| compound | symmetry | system | functional | remark | result |
|---|---|---|---|---|---|
| HCOOH* → CHOH* + O* on Ru(0001) with 1.9 chd per nm² | - | 1.59 nm² cell, chd: 1,3-cyclohexadiene | harmonic transition-state theory on r2SCAN+rVV10//rev-vdW-DF2 | the same calculation in rev-vdW-DF2 missed its lab check on clean surfaces' barriers | log10 k$_f$(200 °C) in s⁻¹ 6.1; log10 k$_f$(300 °C) in s⁻¹ 7.2; log10 k$_f$(400 °C) in s⁻¹ 8.0 |
| amorphous In-Ga-Zn oxide (In:Ga:Zn = 10:1:1) | - | O atom (bonded to 4 In; 3.49 Å from the defect) at interstitial H (charge -1; as H on metal; nearest metals In at 1.8 Å, Ga at 2.3 Å, In at 2.9 Å, In at 2.9 Å and In at 3.7 Å) | r2SCAN | such values missed their lab check; a learned potential made the glass; usually not the lowest form at this charge | ¹⁷O quadrupolar coupling constant C_Q 2.81 MHz; asymmetry η$_Q$ of the quadrupole coupling tensor 0.29 |
| a-In–Ga–Zn–O with cation ratio In:Ga:Zn = 1:2:1 | - | Zn atom (neighbours O at 1.93, 1.95 and 1.96 Å; H at 1.68 Å; nearest metal Ga at 3.05 Å; 1.68 Å from the defect) at an O vacancy holding one H (charge -1; as H on metal; the missing O was bonded to 2 In, 1 Ga and 1 Zn; nearest metals Zn at 1.9 Å, In at 2.3 Å, In at 2.3 Å, Ga at 2.5 Å and In at 3.4 Å) | r2SCAN ΔSCF | not checked against measurements; a learned potential made the glass; it may ionize in a larger cell; metals trap two of the electrons, and in HSE06 such forms are almost never as stable as charge +1; without the cell's charged background, about 0.2 eV higher per unit of positive charge | ΔBE(Zn 2p) relative to the Zn mean in the defect-free film -0.03 eV |
| initially bare W(100), after adsorbing 30.0 F per nm² | - | 0.80 nm² cell | r2SCAN+rVV10 | a rebuilt layer, which a real surface needn't reach; from a provisional projection; r2SCAN+rVV10's magnetism here may be an artefact | pre-modification mean ICOHP of the W-W back bonds that survive, at surface W that becomes bonded to 1 added F -2.39 eV; mean ICOHP of the intact W–W back bonds after modification, for surface W bonded to 1 added F -2.36 eV |
| slab of Pca2_1 Hf$_{0.5}$Zr$_{0.5}$O$_2$(111) in contact on both sides with the (111) surface of short-circuited iridium electrodes | - | 6 cation planes thick, ordered alloy, fcc Ir strained to fit the film, abrupt single-domain model, polarization counted from cubic fluorite, with 1 O added for each outermost cation at its top interface, polarized away from the top interface | PBEsol on r2SCAN+rVV10 geometries | not checked against measurements | out-of-plane electric field in the film (negative when opposite to the polarization) -5.4 MV/cm |
| α-cristobalite SiO2(101) with 4.9 single silanols per nm² | - | band of the O-H stretch of OH bonded to Si (2 modes per cell) at the reacting site after the step O-MoOCl3* + H → O-MoOCl2* + HCl (earlier: MoOCl4 binds at O-H and loses Cl as HCl), 1.6 nm² cell | PBEsol | such values missed their lab check in r2SCAN+rVV10; the product may have lower forms | intensity-weighted average harmonic wavenumber 3607 cm⁻¹ |
| Rh(EtCp)(CO)2 adsorbed on Rh(111) precovered with 10.2 H per nm² | - | lateral cell area: 1.57 nm² | optB88-vdW//rev-vdW-DF2 | the same calculation in rev-vdW-DF2 missed its lab check on clean surfaces | adsorption energy, with more negative values meaning stronger binding -3.14 eV |
| vapor-phase ligand metathesis of ScCl$_3$ with BBr$_3$ giving ScBrCl$_2$ and BBr$_2$Cl | - | - | ωB97X-D3(BJ) | - | Sc–Cl interatomic distance for the bond that reacts in the first reactant 2.27 Å; Sc–Cl Mayer bond order in the first reactant (reacting bond) 1.09; Sc Hirshfeld charge (first reactant) 0.70 e; d(B–Br) of the reacting bond in the second reactant 1.89 Å; Mayer bond order in reactant 2 of the B–Br bond involved in the reaction 1.38; charge on the boron centre in the second reactant by Hirshfeld partitioning 0.09 e |
| reaction CHCCHC* → 2 CHC* on Ni/Si-terminated NiSi(010) (axes b < a < c) | - | - | r2SCAN+rVV10//rev-vdW-DF2 | the same calculation in rev-vdW-DF2 missed its lab check; the surface itself rearranges | E$_a$ from the adsorbed reactant 1.39 eV |
| wurtzite AlN with As on 2.08% of the anion sites | - | stress-free, Al48N47As cell, uniform polarization reversal through the layered hexagonal structure | r2SCAN+rVV10 | - | transition-state volume per cation 19.82 Å3; c/a ratio at the transition state 1.267; theoretical E$_g$ (at the transition state) 3.53 eV |
| the gas-phase dissociation Co(CO)2(NO)(NMe3)⁺ → Co(CO)2(NMe3) + NO⁺ | - | - | ωB97M-V//ωB97X-D3(BJ) | not checked against measurements; far from the other functionals; spin-contaminated | dissociation energy D_0 4.65 eV |
| CoSi$_2$ | Fm$\bar{3}$m | cleavage along a (111) plane doped with Ti at Co sites, fluorite-type structure, 2.05 Ti per nm² (1 per 4 primitive surface cells), charge-neutral cell, cleaved between atomic planes 1.53 Å apart, Si-terminated on both sides | r2SCAN | not checked against measurements | change in relaxed ideal work of fracture per Ti atom (energy at the new surface minus that in the bulk, negative if embrittling) -1.21 eV; change in relaxed work of separation ΔW$_{sep}$/W$_{sep}$,0 relative to the pure crystal -11.8 %; ideal work of separation to form two relaxed surfaces 2.96 J/m² |
| 2H-AlN | - | $\mathrm{Mn_{Al}}$ defect, charge -1, spin 5/2, about C3v symmetry, nucleus: Al with 4 N at 1.85 to 1.90 Å, 3.09 Å from the atom with the most spin, mean of 3 alike | DD-PBE0 on HSE06 geometries | - | quadrupole coupling constant C$_Q$(²⁷Al) -2.68 MHz; integrated spin magnetization in the atom's Voronoi volume 0.007 electrons |
| F⁻ attack on an In(OH)$_2$(H$_2$O)-NHIn(OH)$_2$(H$_2$O) cluster representing InN with In–N bond rupture in aqueous medium | - | 3 additional explicit waters, etchant concentration 1 mol/L, via initial coordination of the entering group to the metal | ωB97M-V/SMD//B3LYP-D4 | this method missed its lab check; the change with temperature is unreliable; the metal has fewer neighbors than in many solids, so may react far more easily than its film; the metal may hold too few waters; ωB97M-V's barriers on metals are below measured ones; forms with a further bridge, which can be much lower, were left out | activation free energy at 80 °C (largest rise from the reactants or any earlier minimum) 61.8 kJ/mol; log10 of the Eyring rate constant per bond (s⁻¹) at 80 °C and 1 M etchant 3.7 |
| amorphous In-Zn-O with In:Zn = 2:1 | - | Zn atom (bonded to 4 O; 3.44 Å from the defect) at an O vacancy (charge 0; the missing O was bonded to 3 In and 1 Zn; nearest metals In at 1.7 Å, In at 2.2 Å, Zn at 2.3 Å, In at 2.7 Å and Zn at 3.4 Å) | LAK on r2SCAN geometries | such values missed their lab check; a learned potential made the glass; it may ionize in a larger cell | C_Q (e²qQ/h) of ⁶⁷Zn 27.1 MHz |
| SiHMe3 adsorbed on hydroxylated bixbyite In2O3(111), with 3.4 bridging OH per nm² | - | molecular adsorption, coverage 0.56 nm⁻² | r2SCAN+rVV10 | not checked against measurements; at best metastable, as a reacted form is lower in r2SCAN+rVV10 | E$_{ad}$ (negative values indicate attraction to the surface) -0.70 eV |
| monoclinic P21/c ZrO$_2$ co-doped with Zn (6.25%) and W (6.25%) on the cation sublattice | - | fully relaxed, single Zr$_{28}$Zn$_2$W$_2$O$_{64}$ SQS | r2SCAN+rVV10 | not checked against measurements | pseudocubic short-axis length 5.109 Å; intermediate axis length of the pseudocubic unit cell 5.209 Å; longest pseudocubic lattice constant 5.271 Å |
| hydroxylated ($\bar{1}$11) facet of m-HfO$_2$ bearing 2.3 terminal and 2.3 bridging OH groups plus 2.3 adsorbed H$_2$O per nm² | - | F atom (bonded to Hf of the surface; accepting 2 H bonds from O) of reacted HF (split into F (on Hf) and H (on O)), adsorbed at an areal density of 0.76/nm² | r2SCAN on r2SCAN+rVV10 geometries | other products may be lower | Q$_{Bader}$ of F (ground state) -0.79 e; Bader charge on F in the core-hole state, including the charge of the hole -0.02 e; Bader electron gain ΔN of the adsorbate in response to core ionization (overestimates the transferred charge) 0.23 |
| α-Al$_2$O$_3$ | - | $\mathrm{Cr_{Al}}$ defect, charge +2, spin 1/2, about C1 symmetry, nucleus: O with 3 Al at 1.88 to 2.02 Å and 1 Cr at 1.94 Å, 1.94 Å from the atom with the most spin | r2SCAN on HSE06 geometries | - | ¹⁷O C$_Q$ -3.19 MHz; integrated spin magnetization in the atom's Voronoi volume -0.003 electrons |
| transition state for diffusion of N into the Mo/Si-terminated tetragonal MoSi2(110) surface | - | 5.6 nitrogen adatoms per square nanometer (3 per cell), all left on the surface but the most weakly bound, which is between its best surface site and its best buried site no deeper than 2.15 Å | rev-vdW-DF2 | the saddle leads to a state with another adatom moved | vibrational wavenumber of N in the frozen host (lower of two modes normal to the path) 285 cm⁻¹; higher of the two N vibrational frequencies perpendicular to the path (host atoms fixed) 904 cm⁻¹ |
| aluminum (111) (clean starting surface, added chlorine coverage 3.6 nm⁻²) | - | recoil ejection of Cl from the surface, Cl knocked outward at 0° to the surface normal, no atom higher, 1 Cl-Al bond to the substrate, 0.83 nm² supercell at 0 K | RPBE on r2SCAN geometries | the same calculation in r2SCAN missed its lab check on differences between elements' cohesive energies | energy required to fully detach neutral Cl without re-optimisation of any atomic positions 4.19 eV |
| Pd(111) with subsurface interstitial F | - | F in its lowest-energy position at 2.15–4.3 Å depth, 1.7 atoms nm⁻² | rev-vdW-DF2 | a host atom moved far off its site | largest host-lattice atomic displacement u$_{max}$ 1.46 Å; host strain energy E$_{strain}$ 2.32 eV |
| monoclinic ZrO$_2$ | - | $\mathrm{C_{O}}$–$\mathrm{C_{O}}$, charge +1, spin 1/2, on the O site with 3 Zr at a mean 2.09 Å and the O site with 3 Zr at a mean 2.09 Å, about C1 symmetry, nucleus: Zr with 6 O at 2.04 to 2.29 Å and 1 C at 2.36 Å, 3.27 Å from the atom with the most spin | r2SCAN on HSE06 geometries | hardly checked against measurements for such a metal; much of the isotropic part may be the PAW potential's error; the isotropic part is numerically unsure by about 3 MHz; the orbital term is left out, and may be large; the isotropic part lacks core polarization; in a test radical the isotropic part was over 25% off the all-electron value | isotropic ⁹¹Zr HFCC -20.1 MHz |
| Al(N(CH3)2)2(acac) adsorbed on Al-terminated Ni2Al3(10-11) | - | acac: acetylacetonate | detailed balance with unit sticking on optB88-vdW//rev-vdW-DF2 | the same calculation in rev-vdW-DF2 missed its lab check on binding energies | lg(k$_{des}$/s⁻¹) at T = 200 °C -17.4; lg(k$_{des}$/s⁻¹) at T = 300 °C -10.6; lg(k$_{des}$/s⁻¹) at T = 400 °C -5.8 |